DFT results

compound; space group; case; functional; result
CoCuAl3 (11-20) surface; P3m1, trigonal; film 6.1 angstroms in thickness; optB86b-vdW; work function 4.79 eV
LiNiOS (11-20) surface; R3m, rhombohedral; film 9.1 angstroms in thickness; PBEsol; "mean NN distance 1.963 Å; distance between the top and bottom atomic planes of the slab 7.607 Å; smallest interatomic separation 1.828 Å"